Compound & Space group & Functional & ΔE$_f$ [eV atom⁻¹] & expt. \\
\hline
tetragonal NbGeAs & P4/nmm & DFT-r2SCAN & -0.51 & - \\
tetragonal EuCuSeF & P4/nmm & DFT-r2SCAN & -2.20 & - \\
BiCuS2 & Pnma & DFT-r2SCAN & -0.36 & formation enthalpy = -138.2 kJ/mol (298 K, EMF) \\
orthorhombic TlGeON & Pca2$_1$ & HSE06+D3 & -0.66 & - \\
monoclinic Cs$_2$SiTe$_3$ & C2/m & DFT-r2SCAN & -0.86 & - \\
D019 ZrNi$_3$ & - & DFT-r2SCAN & -0.44 & - \\
Rb3Cu3As2 & I-43m & r2SCAN+rVV10 & -0.17 & - \\
monoclinic aluminum orthoniobate & - & r2SCAN+rVV10 & -3.13 & - \\